First-principles data

Within LDA, perovskite SrZrO3:Sc,Nb (1 Sc_Zr + 1 Nb_Zr per 8 f.u.) (lowest-energy configuration located, stress-free, space-group symmetry P-1, a_pc ≤ b_pc ≤ c_pc, clamped single domain at 0 K) (remark: the same calculation in r2SCAN+rVV10 missed its lab check) is found to have an isotropic average of the static dielectric tensor of 36.8, a total (electronic + ionic) dielectric constant along a of 35.9, a b-axis static dielectric constant of 38.0 and a static permittivity ε_c of 36.6.